{"compound": "wurtzite GaN", "space_group": "P63mc", "system": "B on Ga's site next to Ca on Ga's site, net spin 2 μB at charge +1 and 1 μB at charge 0", "method": "DD-r2SCAN + one-dimensional multiphonon theory with HSE06 coupling", "remark": "the same atoms are lower as another defect; from an extrapolated curve; such values missed their lab check badly, and real capture can be far faster", "direct NMP hole capture cross section, 300 K, charge state 0 [cm²]": 2.5e-14}
{"compound": "atomic H adsorbed on Ni-terminated δ-Ni2Si(100) (axes b < a < c) precovered with 22.9 Ni per nm²", "system": "simulation cell of 1.05 nm² in the surface plane", "method": "rev-vdW-DF2", "net Bader charge of the adsorbate [e]": -0.23, "adsorption-induced work function change [eV]": 0.00, "upper end of the adsorbate's harmonic vibrational spectrum [cm-1]": 1199}
{"compound": "the reaction N2H4* → NH2NH* + H* on Ru(10-15) precovered with 1.8 (EtCp) per nm²", "system": "1.69 nm² cell", "method": "RPBE//rev-vdW-DF2", "activation energy (Ea) relative to the adsorbed reactant state [eV]": 0.82, "activation barrier for the back reaction starting from separately adsorbed products [eV]": 1.44}
{"compound": "monoclinic ZrO2", "space_group": "P21/c", "system": "Pb on Zr's site, net spin 0 μB at charge 0 and 1 μB at charge -1", "method": "DD-r2SCAN", "remark": "one charge is never the lowest (negative U)", "mass-weighted lattice relaxation ΔQ between the 0 and -1 charge states [amu^½ Å]": 1.72, "largest atom displacement on changing charge state, 0/-1 [Å]": 0.16}
{"compound": "a-Ta2O5 (4.7 OH/nm²)", "system": "C atom (in C3H7AlO; bonded to H, O and 2 C) of the adsorbed product of the step O-H* + O-AlMe(OiPr)* → (O)2Al(OiPr)* + CH4 (earlier: AlMe2(OiPr) monomer binds at O-H and loses Me as CH4), areal coverage of 0.79 per square nanometer", "method": "r2SCAN on r2SCAN+rVV10 geometries", "remark": "one small patch, and a learned potential made the glass; the surface is metastable, as it has a lower form; the product may have lower forms", "Bader charge on C in the ground state [e]": 0.58, "Bader atomic charge q(C) in the core-hole final state, hole charge counted [e]": -0.51, "adsorbate Bader electron gain in the core-hole state (overstates charge transfer)": 0.09}
{"compound": "α-cristobalite SiO2(101) with 4.9 single silanols per nm²", "system": "band of the O-H stretch of OH bonded to Si (one mode per cell) at the reacting site after the step O-HfCl3* + H2O2 → O-HfCl2(OOH)* + HCl (earlier: HfCl4 binds at O-H and loses Cl as HCl), 1.6 nm² cell", "method": "rev-vdW-DF2", "remark": "not checked against measurements; the product may have lower forms", "out-of-plane IR intensity per cell [km/mol]": 2.7}
{"compound": "substitutional bismuth on an tantalum site in a-Ta75Si25", "system": "mean of the per-site values", "method": "r²SCAN", "remark": "not checked against measurements; a learned potential made the glass; only 1 site gave a value; sites were chosen for an easy hop of the host's atom", "migration energy for exchange with a neighbouring Ta vacancy [eV]": 0.18, "vacancy-mechanism activation energy referenced to Ta self-diffusion, ΔEm − Eb with Eb positive for attraction [eV]": -1.01}
{"compound": "bare NiO(100)", "system": "reaction Ni* + 2 HCl(g) + NH3(g) → Ni vacancy holding 2 H + NiCl2(NH3)(g) at a top Ni atom (originally bonded to 5 O), 1.38 nm² cell", "method": "ωB97M-V//r2SCAN+rVV10", "remark": "not checked against measurements", "overall reaction energy per removed atom [eV]": -0.45}
{"compound": "the aqueous cleavage of the Si-N bond of Si(NH2)F2-NHSiH3 (a cluster model of silicon nitride) by HF with HCl", "system": "3 further explicit waters, etchant at 1 mol/L, its parts already together, associative path", "method": "LC-ωPBE-D3(BJ)/SMD//B3LYP-D4", "remark": "this method missed its lab check", "ΔG(separated reactants → reactant complex) at 25 °C [kJ/mol]": 10.6, "Gibbs free energy of the first transition state (Si-F bond formation) relative to the separated reactants at 25 °C [kJ/mol]": 14.4, "G(first intermediate, adduct) − G(separated reactants) at 25 °C [kJ/mol]": -41.3, "ΔG(separated reactants → TS2) at 25 °C with 2 H transfers in TS2 [kJ/mol]": -34.6, "ΔG of the second intermediate vs. separated reactants (adduct, 25 °C) [kJ/mol]": -43.7, "G(INT3, adduct) − G(separated reactants) at 25 °C [kJ/mol]": -111.1}
{"compound": "amorphous oxide with a metal composition of In:Ga:Zn = 4:1:1", "system": "In atom (neighbours O at 2.07, 2.11, 2.22, 2.22, 2.26 and 2.30 Å; nearest metal Ga at 3.06 Å; 2.69 Å from the defect) at interstitial H (charge +1; as a hydroxyl; nearest metals In at 2.4 Å, In at 2.6 Å, In at 2.7 Å, Ga at 2.8 Å and Ga at 2.8 Å)", "method": "HSE06 ΔSCF on r2SCAN geometries", "remark": "not checked against measurements; a learned potential made the glass; includes a lasting rearrangement of the glass; without the cell's charged background, about 0.2 eV higher per unit of positive charge", "In 3d core-level binding energy shift relative to the In average in the defect-free film [eV]": 0.24}
{"compound": "3C-SiC", "system": "Mo_Si center, 3C polytype, charge +1, spin 1/2, about D2d symmetry, nucleus: Mo with 4 C at 1.98 Å, part of the defect and with the most spin", "method": "DD-PBE0 on HSE06 geometries", "integrated spin magnetization in the atom's Voronoi volume [electrons]": 0.764}
{"compound": "wurtzite AlN", "space_group": "P63mc", "system": "B on Al's site next to Ca on Al's site, charge 0, spin 1/2, about Cs symmetry, nucleus: Al with 4 N at 1.82 to 1.91 Å, 1.91 Å from the atom with the most spin, mean of 2 alike", "method": "PBEsol on HSE06 geometries", "remark": "the isotropic part lacks core polarization", "a_iso(²⁷Al) [MHz]": -21.8, "²⁷Al anisotropic hyperfine constant b (A∥ = a + 2b) [MHz]": 0.88}